Computed values

Formula & Space group & System & Functional & Result \\
\hline
Hf5Te4 & I4/m & Li substituting for Hf (13-fold site), 1 in 15 & r2SCAN & near-Fermi-level density of states (DOS, window half-width ≈ 0.4 eV) 0.582 states/eV per atom \\
Cd7S6Se & R3m, rhombohedral & - & HSE06 & calculated widest DOS gap near the Fermi level EF 1.688 eV; calculated highest occupied to lowest unoccupied eigenvalue gap 1.688 eV \\
vanadium silver sulfide (V4AgS8) & I-4m2, tetragonal & (001)-oriented surface, film thickness 14.4 Å & HSE06 & calculated band gap 0.00 eV \\
Cu-In-Sn compound Cu6InSn & P-6m2, hexagonal & - & MACE-MPA-0 (machine-learned potential) & elastic constant C44 38.92 GPa; Voigt-Reuss-Hill Poisson ratio ν_VRH 0.353; speed of sound (longitudinal, polycrystalline) 4.137 km s⁻¹; isotropic aggregate VS 1.971 km s⁻¹; Debye temperature (elastic) 271.2 K \\
Ir-Ga-Al compound IrGa4Al & I4/mcm, tetragonal & - & PET-OMat-S (machine-learned potential) & Hill-averaged shear modulus GH 43.21 GPa; E_VRH 113.3 GPa; elastic constant C11 176.5 GPa; elastic constant C12 38.74 GPa; elastic constant C13 63.93 GPa; elastic constant C33 223.7 GPa \\
BaTeS3(001) surface & Pnma, orthorhombic & film thickness 22.0 Å & SG4 & valence band maximum below the vacuum level 4.74 eV \\
Tb-Ni-Al compound TbNiAl2 & Cmcm, orthorhombic & (001)-oriented surface, film thickness 3.4 Å & r2SCAN & near-Fermi-level density of states (DOS, window half-width ≈ 0.2 eV) 1.297 states/eV per atom; spin polarization near the Fermi level -26.91 %; maximum atom-resolved spin moment 5.943 μ_B \\
strontium lanthanum iridium germanide (SrLaIr4Ge4) & P4/mmm, tetragonal & arsenic-on-germanium substitution (site 1 of 2), 1/16 substitution & HSE06 & near-Fermi-level density of states (DOS, window half-width ≈ 0.4 eV) 0.291 states/eV per atom \\